Computed values

Sc10C3Bi4 (I4/mmm) by r2SCAN => reflectance dip wavelength 610 nm, reflectance at the local minimum of the reflection spectrum 32 %
K2CeAg2Se4 (C2/m) by r2SCAN+rVV10 => electron effective mass m_e* along the b direction 9.3 m_0
CaMgTaN3 (P21/m) by r2SCAN shifted to the HSE06 gap => theoretical optical absorption onset relative to E_g 0.51 eV, direct-transition absorption onset at α = 10 × 10⁴ cm⁻¹ 2.81 eV, direct-transition absorption coefficient α(589 nm) 0.26 per μm, ideal solar conversion efficiency of a 0.5 micron thick PV cell without phonon-assisted absorption 13.3 %
Nb4SiSe8 (R3m, rhombohedral) by HSE06 => largest sphere-integrated Nb moment magnitude 0.47 μB
Zr2RuPd (P4/mmm, tetragonal) by r2SCAN (remark: metallic, and in good metals electrons carry most of the heat) => bulk modulus divided by modulus of rigidity 3.74, longitudinal wave speed c_L 5.02 km/s, sound velocity v_T (shear mode) 2.23 km/s, average acoustic velocity 2.52 km/s, Debye characteristic temperature 286 K, minimum lattice contribution to the thermal conductivity 0.77 W m-1 K-1
hexagonal Laves phase NbCr2 by r2SCAN => 4d-projected local density of states at the Fermi level per eV per niobium atom 0.64, 3d-projected local density of states at the Fermi level per eV per chromium atom 0.90
P2S7 (P21/c) by r2SCAN+rVV10 => VB1–VB2 splitting 0.00 eV
Hf6Si2B (P-62m, hexagonal) by r2SCAN => mean Bader atomic volume of hafnium 16.4 Å^3, mean Bader atomic volume of silicon 23.2 Å^3, mean Bader atomic volume of boron 16.0 Å^3
Mg2NiIn2 (I4_1/amd, tetragonal) by r2SCAN => reflectivity for light of wavelength 450 nm 67 %, reflectivity for light of wavelength 550 nm 67 %, reflectivity for light of wavelength 633 nm 68 %, reflectivity for light of wavelength 650 nm 68 %
La8As4P3S (R-3m, rhombohedral) by r2SCAN+rVV10 => CIELAB lightness L* 62, CIELAB red-green coordinate a* 3, b* coordinate in CIELAB colour space 1, chroma (C*_ab) 3
C10H12N8O4 (C2/c, monoclinic) by r2SCAN+rVV10 => mean atomic volume 9.4 A^3/atom
NiF2 (Pbcn, orthorhombic) by r2SCAN+U shifted to the HSE06 gap => refractive index along the a axis at 589 nm 1.56, b-axis refractive index at 589 nm 1.57, c-axis refractive index at 589 nm 1.59 [expt.: NiF2 (P42/mnm): refractive index 1.53 (at 589 nm, in the basal plane), refractive index 1.561 (at 589 nm, along c)]
LiSbS2 (R-3, rhombohedral) by r2SCAN => Li-site V_zz 0.046 ×10²¹ V/m², η_Q(Li) 0.89, magnitude of the Li quadrupole coupling constant 0.044 MHz, highest Li NQR frequency 0.025 MHz, Sb-site V_zz -26.6 ×10²¹ V/m², η_Q(Sb) 0.38
Zr3Sn4Sb2 (C2, monoclinic) by r2SCAN => ε″ (interband, 0.5 eV) 61, ε″ (interband, 0.75 eV) 46, ε″ (interband, 1 eV) 39, ε″ (interband, 1.25 eV) 36, ε″ (interband, 1.5 eV) 32, ε″ (interband, 2 eV) 31
CuIn2Ga8 (P4/mmm) by r2SCAN => minimum Cu–Ga interatomic distance 2.48 Å, smallest gallium–gallium separation d_min 2.75 Å, minimum In–Ga interatomic distance 3.00 Å
Li3Ni2CoO6 (C2/m, monoclinic) by r2SCAN+U => m*_h,b 2.9 m_0, hole mass parallel to the c-axis 6.6 m_0